1. ScTi2Se6 in C2/m: r2SCAN+rVV10 net magnetic moment μ 0.00 μ_B/atom
2. GeSb2Se5 in P2/m: r2SCAN+rVV10 net magnetic moment μ 0.00 μ_B/atom
3. LiAg2Cl3 in P-3m1, trigonal: DFT (r2SCAN) net magnetic moment μ 0.00 μ_B/atom
4. Mg7Mo2O10 in C2, monoclinic: r2SCAN+U net magnetic moment μ 0.00 μ_B/atom
5. MgIn2SiN4 in P2_1, monoclinic: DFT (r2SCAN) net magnetic moment μ 0.00 μ_B/atom
6. Bi2Sn2O5 in P2_1/c, monoclinic: r2SCAN+rVV10 net magnetic moment μ 0.00 μ_B/atom
7. ordered TiGe1.5Si0.5F9 in P-1, triclinic: DFT (r2SCAN) net magnetic moment μ 0.00 μ_B/atom
8. MgSe2 in R-3m: r2SCAN+rVV10 net magnetic moment μ 0.00 μ_B/atom